Calculated properties

Q: What does RPBE give for Zn-doped Σ7 (0001) twist grain boundary in hcp Ru (one impurity atom per 1.33 nm²) (remark: the same calculation in r2SCAN missed its lab check)?
A: The lowest segregation energy, referenced to a substitutional site in bulk Ru (negative values favour segregation) is -0.62 eV.

Task: estimate the DFT (r2SCAN) result for S at the coincidence-site interface formed by Ru(0001) and low (α) quartz SiO₂(0001) with O termination (energetically preferred interstitial site, solute coverage of one atom per 0.82 nm², surface unit cells matched 13:4, relative rotation 13.9°, -0.9% and -0.9% strain on SiO₂) (remark: not checked against measurements; an idealized interface, with no sites tried inside the SiO2).
Answer: solute segregation energy, referenced to a substitutional site in bulk Ru (negative values favour segregation) -2.20 eV